SrCaSSe in R3m, neutral Ca-site vacancy, 28-atom supercell, referenced to the pure elements
functional: r2SCAN
formation energy: 7.63 eV

Nb5Ga3 (101) surface in I4/mcm, t_film = 6.8 Å
functional: BEEF-vdW
density of states within about 0.2 eV of the Fermi level: 0.921 states/eV per atom

BeHg3S4 in Amm2
functional: PBEsol
highest zone-centre vibration of the computed cell: 486.7 cm⁻¹

BeAg2SiTe4 in I-4, Au substituting for Ag (site 1 of 2), 1 out of 16
functional: PBEsol
substitution energy: 0.22 eV

MgTiRh4Zn2 in P4/mmm, Al substituting for Zn (site 1 of 2), 1 in 8
functional: PET-MAD-S 1.6 (machine-learned potential)
substitution energy: -1.69 eV

HfRu2Si2 in I4/mmm
functional: r²SCAN+SOC
volume: 15.3 Å³ per atom

Hf2Te3 in R-3, Br substituting for Te, 1 out of 18
functional: PBEsol
density of states within about 0.4 eV of the Fermi level: 0.472 states/eV per atom

Pd3Cu4 in R-3, Zn substituting for Pd, 8.33% Zn-doped
functional: PBEsol
remark: doubtful: the average over energy may be far from the value at the Fermi level itself, and can even change the other way
density of states within about 0.4 eV of the Fermi level: 0.383 states/eV per atom

SrRhBi (010) surface in P2_1/m, t_film = 4.5 Å
functional: r2SCAN
work function: 3.17 eV

Ti4Mo in P-1, neutral Ti vacancy (next to 4 Mo and 10 Ti), 30-atom cell, Ti-rich
functional: MS-B86bl
remark: doubtful: it includes the strain energy of another functional's geometry
formation energy: 0.53 eV

InAl3N3P in P3m1, Se substituting for P, 1 out of 4
functional: r2SCAN
lattice constant a: 3.388 Å
lattice constant c: 11.28 Å
mean distance from the doped site to its 4 nearest neighbours: 2.393 Å
change in volume per atom: 0.904 %

Zr8Pd5Pt3Sn2Ge2Si4 in Cm
functional: r2SCAN
hole mass (harmonic mean over directions): 0.502 m_e
energy of mixing from Zr4Pt4SnGeSi2 and Zr4Pd4SnGeSi2 in the Pm structure: -0.947 meV/atom

HfPdNiAl (11-20) surface in P-6m2, t_film = 6.2 Å
functional: PBEsol
work function: 4.49 eV

ZnGePAs in Cc
functional: HSE06
formation energy: -0.26 eV per atom

MgLaIrSi2 (100) surface in I-4m2, t_film = 8.2 Å
functional: r2SCAN
surface energy: 1.43 J/m²

CsKPdH6 in F-43m
functional: SCAN+rVV10
energy of mixing from K2PdH6 and Cs2PdH6 in the Fm-3m structure: 22.31 meV/atom

tantalum disulfide in R-3m, Pt substituting for Ta, 1 out of 8
functional: PET-OMAD-S (machine-learned potential)
remark: doubtful: it includes the strain energy of another functional's geometry
substitution energy: 2.72 eV

Co5Ga4Ge in P4/mmm, (101) surface, 11.1 Å film
functional: PBEsol
magnetic moment: 0.22 μB per atom

Nb3W4Mo4 in C2/m, (110) surface, 8.9 Å film
functional: PET-OMat-S (machine-learned potential)
surface energy: 2.93 J/m²

SrAu2In (10-10) surface in P6_3/mmc, t_film = 12.4 Å
functional: PBEsol
surface energy: 0.94 J/m²

NbMo3SSe7 in P3m1, Sb substituting for S, 1 in 4
functional: SCAN+rVV10
remark: doubtful: it includes the strain energy of another functional's geometry
substitution energy: 2.19 eV

LaZnAl (001) surface in C2/m, t_film = 10.9 Å
functional: PBEsol
calculated band gap: 0.00 eV

NaGaGeO4 in I-4, neutral F interstitial, 35-atom cell, from the pure elements
functional: PBEsol
formation energy: -0.09 eV

Sb2Se2Te in R-3m, As substituting for Sb, 1 in 14
functional: HSE06
remark: doubtful: it includes the strain energy of another functional's geometry
substitution energy: 0.35 eV

Al2PAs in I-42d
functional: HSE06
lattice constant a: 5.578 Å
lattice constant c: 11.15 Å
density: 3.061 g/cm³
mean distance to the nearest neighbour: 2.397 Å
shortest distance between two atoms: 2.378 Å

ScIrO4 in P21/c
functional: optB86b-vdW
remark: doubtful: it includes the strain energy of another functional's geometry
formation energy: -2.06 eV per atom

AuInTe2 in Pccm, sheet, 4 layers
functional: LDA
electron affinity: 4.20 eV

CrCo4 in C2/m
functional: r2SCAN
remark: doubtful
density of states within about 0.4 eV of the Fermi level: 1.010 states/eV per atom
spin polarisation near the Fermi level: -59.23 %
largest spin moment on one atom: 2.547 μB

5H-CaAlSi, Sn substituting for Si (site 3 of 3), 1 out of 20
functional: LDA
density of states within about 0.4 eV of the Fermi level: 0.344 states/eV per atom

Cs2CaCdI6 (10-10) surface in P-3m1, t_film = 21.4 Å
functional: HSE06
ionization energy: 6.15 eV

Ga3NPSb in Cm, (010) surface, 3.7 Å film
functional: HSE06
calculated band gap: 2.47 eV

Fe4Al3Ge in P4/mmm
functional: HSE06
remark: doubtful
net spin moment of the cell: 7.296 μB